Calculated properties

HSE06 run on non-crystalline Si40N40O20, S at the N position (S_{N}) (remark: this method missed its lab check in oxides; a learned potential made the glass) finished: site-to-site standard deviation of the vertical transition level (0 → +1) relative to the valence band maximum = 0.26 eV, site-to-site standard deviation of the vertical transition level (0 → -1) relative to the valence band maximum = 0.30 eV
HSE06 run on amorphous Si4O5N2, O vacancy (remark: this method missed its lab check in oxides; a learned potential made the glass; HSE06 spreads holes too much in silica; only 3 of 6 sites gave a value; often inside a band) finished: site-to-site standard deviation of the vertical transition level (-1 → -2) relative to the valence band maximum = 0.73 eV
HSE06 run on amorphous HfO2, interstitial Ag (remark: this method missed its lab check; a learned potential made the glass; only 2 of 6 sites gave a value) finished: site-to-site standard deviation of the vertical transition level (+2 → +3) relative to the valence band maximum = 0.04 eV
HSE06 run on non-crystalline Si42.86N57.14, B at the Si position (B_{Si}) (remark: this method missed its lab check in oxides; a learned potential made the glass; only 2 of 6 sites gave a value) finished: site-to-site standard deviation of the vertical transition level (-1 → 0) relative to the valence band maximum = 0.19 eV